Cd4Te3S (Pmm2), (100) surface by r2SCAN+rVV10 => surface energy 0.39 J/m2